The band of the C-C stretch of CH bonded to two C and Ru (the lower in wavenumber of 2 such; one mode per cell) at the reacting site before the step O-Ru(C5H5)* + H2O → O-Ru(OH)* + CpH (earlier: RuCp2 binds at O-H and loses Cp as CpH) on (101)-oriented alpha-cristobalite SiO2 with 4.9 Q3 Si-OH surface sites per nm² (in-plane cell area of 1.6 nm²) was studied in GGA-PBEsol (remark: such values missed their lab check in r2SCAN+rVV10), where its harmonic wavenumber equals 1106 cm-1.
The band of the umbrella of CH3 bonded to Si (3 modes per cell) at the reacting site after the step SiMe3(NMe2) → SiMe3* + NMe2* on clean h-La2O3(0001) surface (in-plane cell area of 1.2 nm²) was studied in GGA-PBEsol (remark: such values missed their lab check in r2SCAN+rVV10; the product may have lower forms), where its harmonic wavenumber (intensity-weighted mean) equals 1216 cm-1.
Within PBEsol at r2SCAN's lattice, Lu on Hf's site next to S on O's site in monoclinic HfO2 (P21/c) (charge +3, at a 3-fold site of O, C1 symmetry, local vibrational mode: the highest of 2, mainly a stretch of O-S) (remark: its lab check passed, but had no case like this) is found to have a harmonic wavenumber of 870 cm-1.
Hydrogen at an interstitial site neighboring an yttrium substitutional on calcium in cubic calcium fluoride (charge 0, C4v symmetry, local vibrational mode: the 2nd highest of 3, 2-fold degenerate) was studied in RPBE at r2SCAN's lattice, where its harmonic wavenumber equals 1008 cm-1.
Within GGA-PBEsol, the band of the antisymmetric deformation of CH3 bonded to C (mixed with the bend of CH bonded to two C and Ru; 3 modes per cell) at the reacting site after the step N-H* + Ru(EtCp)(dmpd) → N-Ru(EtCp)* + Hdmpd (dmpd = 2,4-dimethylpentadienyl) on β-phase Si3N4 (0001) surface with areal densities of 6.0 NH2/nm² and 6.0 NH/nm² (in-plane cell area of 1.5 nm²) (remark: such values missed their lab check in r2SCAN+rVV10; the product may have lower forms) is found to have a harmonic wavenumber (intensity-weighted mean) of 1434 cm-1.
A zirconium vacancy neighboring a silicon substitutional on zirconium in monoclinic zirconia (charge -4, C1 symmetry, local vibrational mode: the highest of 3, mainly a stretch of O-Si) was studied in PBEsol at r2SCAN's lattice (remark: its lab check passed, but had no case like this), where its harmonic wavenumber equals 1052 cm-1.
The band of the S-H stretch of weakly hydrogen-bonded SH2 bonded to Zn (the lower in wavenumber of 2 such; one mode per cell) at the reacting site before the step S-H* + HfCl4 → S-HfCl3* + HCl on zinc-blende ZnS(110), with one H2S for each top Zn, a third of them split into SH and H (1.2 nm² cell) was studied in GGA-PBEsol, where its harmonic wavenumber equals 2131 cm-1.
Within GGA-PBEsol, the band of the symmetric N-C stretch of CH3 bonded to N (one mode per cell) at the reacting site after the step Ge-H* + SiMe3(NMe2) → Ge-NMe2* + SiHMe3 on H–Ge(100)(2×1) with one Ge–H bond per dimer atom (in-plane cell area of 1.3 nm²) (remark: the product may have lower forms) is found to have a harmonic wavenumber of 949 cm-1.
An oxygen substitutional on arsenic neighboring gallium on the arsenic site in zinc blende gallium arsenide (F-43m, No. 216) (charge +1, C1 symmetry, local vibrational mode: the 2nd highest of 2) was studied in RPBE at r2SCAN's lattice (remark: the ground state's spin is unsure; the cell may be too small), where its harmonic wavenumber (64-site cell, one k-point) equals 386 cm-1.
Within rev-vdW-DF2, the band of the Si-H stretch of SiH bonded to three Si (the lower in wavenumber of 2 such; one mode per cell) at the reacting site after the step SiH3CH3(g) → SiH3* + CH3* (at two bonded surface atoms (bare Si and bare Si)) on otherwise H-terminated Si(110) (in-plane cell area of 1.3 nm²) (remark: the product may have lower forms) is found to have a harmonic wavenumber of 2067 cm-1.
Within r2SCAN+rVV10, the band of the Al-O stretch of O bonded to three Al and Hf (mixed with the antisymmetric Al-O stretch of O bonded to three Al and Hf; Hf-O stretch of O bonded to three Al and Hf; one mode per cell) at the reacting site after the step HfCl4 → HfCl3* + Cl* on clean (0001) face of α-phase Al2O3 (in-plane cell area of 1.4 nm²) (remark: such values missed their lab check in r2SCAN+rVV10; other bonds also changed, which the equation doesn't show; the product may have lower forms) is found to have a harmonic wavenumber of 760 cm-1.
Within rev-vdW-DF2, the band of the C-H stretch of CH3 bonded to N (the 4th highest in wavenumber of 7 such; 5 modes per cell) at the reacting site after the step Ta(NMe2)5 → Ta(NMe2)4* + NMe2* on clean Ru(0001) surface (in-plane cell area of 1.0 nm²) (remark: such values missed their lab check in r2SCAN+rVV10; the product may have lower forms) is found to have a harmonic wavenumber (intensity-weighted mean) of 2879 cm-1.
A nitrogen substitutional on oxygen neighboring a nitrogen substitutional on oxygen in quartz-type germanium dioxide (charge +1, C1 symmetry, local vibrational mode: the 4th highest of 5, in a phonon gap) was studied in r²SCAN (remark: its lab check passed, but had no case like this), where its harmonic wavenumber equals 419 cm-1, its harmonic wavenumber (¹⁵N in place of ¹⁴N at both of the defect's N) equals 410 cm-1 and its harmonic wavenumber (¹⁸O in place of ¹⁶O at a nearby O) equals 415 cm-1.
Within r2SCAN+rVV10, the band of the antisymmetric Al-F stretch of F bonded to two Al (one mode per cell) at the reacting site after the step MoF6 → MoF5* + F* on clean Al(111) surface (in-plane cell area of 1.1 nm²) (remark: such values missed their lab check in r2SCAN+rVV10; the product may have lower forms) is found to have a harmonic wavenumber of 397 cm-1.
Within r2SCAN+rVV10, the band of the O-H stretch of weakly hydrogen-bonded OH bonded to two Zn (one mode per cell) at the reacting site after the step O-H* + O-MoO2Cl* → (O)2MoO2* + HCl (earlier: MoO2Cl2 binds at O-H and loses Cl as HCl) on amorphous InGaZnO4 slab bearing 6.9 OH per square nanometer of surface (in-plane cell area of 1.2 nm²) (remark: such values missed their lab check in r2SCAN+rVV10; one small patch, and a learned potential made the glass; the product may have lower forms) is found to have a harmonic wavenumber of 3777 cm-1 and a harmonic wavenumber with D in place of H of 2750 cm-1.
The band of the antisymmetric deformation of CH3 bonded to N (the higher in wavenumber of 2 such; 2 modes per cell) at the reacting site after the step SiMe3(NMe2) → SiMe3* + NMe2* on clean Mo(110) surface (in-plane cell area of 1.1 nm²) was studied in r2SCAN+rVV10 (remark: such values missed their lab check in r2SCAN+rVV10; the product may have lower forms), where its harmonic wavenumber (intensity-weighted mean) equals 1479 cm-1 and its harmonic wavenumber with D in place of H equals 1069 cm-1.